{"formula": "YCd4PO4", "sg": "P4/mmm", "case": "+0.8% biaxial strain in the (001) plane", "xc": "LDA", "remark": "doubtful: the k-mesh, or the interpolation on it, may be too coarse", "DOS(EF) [states/eV per atom]": 0.012}
{"formula": "Sr2ZrRuO6", "sg": "P4/mmm", "xc": "LDA", "remark": "not the ground state", "DOS(EF) [states/eV per atom]": 0.512, "largest local spin magnetic moment μ_spin [Bohr magnetons]": 0.000}
{"formula": "MgCoNi2C", "sg": "P4/mmm", "case": "[100], [001] shear strain component = +4.5%", "xc": "PBEsol", "DOS(EF) [states/eV per atom]": 0.728, "E(ε) − E(0) [meV atom⁻¹]": 5.662, "shear stress σs [GPa]": 3.659}
{"formula": "W", "sg": "Fm-3m", "xc": "AM05", "DOS(EF) [states/eV per atom]": 1.338}
{"formula": "HfCl3", "sg": "P6_3/mcm", "xc": "rev-vdW-DF2", "remark": "doubtful: the k-mesh, or the interpolation on it, may be too coarse", "DOS(EF) [states/eV per atom]": 0.206}
{"formula": "KLaRuO4", "sg": "I4mm", "xc": "PBEsol", "DOS(EF) [states/eV per atom]": 0.548}
{"formula": "BaPbO2S", "sg": "P4/mmm", "case": "at a pressure of 10 GPa", "xc": "LDA", "DOS(EF) [states/eV per atom]": 0.228}
{"formula": "AgCuAl2", "sg": "P2/m", "case": "-2.4% biaxial strain parallel to (001)", "xc": "rev-vdW-DF2", "DOS(EF) [states/eV per atom]": 0.315, "mean Fermi velocity ⟨vF⟩ [10⁵ m/s]": 9.256, "E(ε) − E(0) [meV atom⁻¹]": 6.292, "mean in-plane stress σ∥ (positive = tensile) [GPa]": -2.223}
{"formula": "fluorite-type NiSi2", "case": "-1.5% biaxial strain parallel to (111)", "xc": "PBEsol", "DOS(EF) [states/eV per atom]": 0.296, "mean Fermi velocity ⟨vF⟩ [10⁵ m/s]": 6.204, "E(ε) − E(0) [meV atom⁻¹]": 5.439, "mean in-plane stress σ∥ (positive = tensile) [GPa]": -4.450}
{"formula": "MnPdAgIn", "sg": "F-43m", "xc": "PBE", "DOS(EF) [states/eV per atom]": 0.477, "mean Fermi velocity ⟨vF⟩ [10⁵ m/s]": 6.888, "spin polarization around the Fermi energy [%]": -27.58, "largest local spin magnetic moment μ_spin [Bohr magnetons]": 3.822}
{"formula": "HfWS3Se", "sg": "P3m1", "xc": "LDA", "DOS(EF) [states/eV per atom]": 0.236}
{"formula": "CaZrC4", "sg": "P-1", "xc": "PBE", "DOS(EF) [states/eV per atom]": 0.251}
{"formula": "Cs2CrCl4", "sg": "I4/mmm", "case": "+2% biaxial strain in (001), no Poisson relaxation", "xc": "PBEsol", "DOS(EF) [states/eV per atom]": 0.115, "spin polarization around the Fermi energy [%]": 100, "largest local spin magnetic moment μ_spin [Bohr magnetons]": 3.638, "E(ε) − E(0) [meV atom⁻¹]": 3.375, "mean in-plane stress σ∥ (positive = tensile) [GPa]": 1.003}
{"formula": "cubic SrRuO3", "sg": "Pm-3m", "xc": "RPBE", "DOS(EF) [states/eV per atom]": 0.508, "spin polarization around the Fermi energy [%]": 5.35, "largest local spin magnetic moment μ_spin [Bohr magnetons]": 1.028, "experiment": "SrRuO3 (perovskite, Pnma): ordered moment = 1.4 μB (for Ru, neutron diffraction)"}
{"formula": "Pd2AuAg", "sg": "C2/m", "case": "at 15 GPa", "xc": "vdW-DF-cx", "DOS(EF) [states/eV per atom]": 0.499, "mean Fermi velocity ⟨vF⟩ [10⁵ m/s]": 5.914}
{"formula": "PdSi", "sg": "I4/mcm", "xc": "LAK", "DOS(EF) [states/eV per atom]": 0.225}
{"formula": "Pt3Cd4", "sg": "C2/m", "case": "-0.5% biaxial strain parallel to (001)", "xc": "PBE", "DOS(EF) [states/eV per atom]": 0.416, "E(ε) − E(0) [meV atom⁻¹]": 0.238, "mean in-plane stress σ∥ (positive = tensile) [GPa]": -0.383}
{"formula": "MnWCoNi", "sg": "Fmmm", "case": "-0.75% biaxial strain parallel to (001)", "xc": "LDA", "DOS(EF) [states/eV per atom]": 1.365, "E(ε) − E(0) [meV atom⁻¹]": 2.444, "mean in-plane stress σ∥ (positive = tensile) [GPa]": -4.621}
{"formula": "Ba2TiNbO6", "sg": "P4/mmm", "case": "-2% strain applied along the [100] axis", "xc": "PBE", "DOS(EF) [states/eV per atom]": 0.209, "E(ε) − E(0) [meV atom⁻¹]": 4.753, "uniaxial stress (+ tensile, − compressive) [GPa]": -5.542}
{"formula": "Co4FePt3", "sg": "I4/mmm", "case": "+3% biaxial strain in the (001) plane, other dimensions held", "xc": "PBEsol", "DOS(EF) [states/eV per atom]": 1.207, "largest local spin magnetic moment μ_spin [Bohr magnetons]": 2.956, "mean in-plane stress σ∥ (positive = tensile) [GPa]": 13.86}
{"formula": "TaZr2CN2", "sg": "P3m1", "case": "at a pressure of 6 GPa", "xc": "PBEsol", "DOS(EF) [states/eV per atom]": 0.281}
{"formula": "PtNiSi2", "sg": "Pmc2_1", "xc": "r²SCAN", "DOS(EF) [states/eV per atom]": 0.214}
{"formula": "ZrNbN2", "sg": "I4_1/amd", "case": "+3% biaxial strain parallel to (001)", "xc": "PBE", "DOS(EF) [states/eV per atom]": 0.461}
{"formula": "Li2In3Sn2Pb", "sg": "Pmmm", "xc": "PW91", "DOS(EF) [states/eV per atom]": 0.454}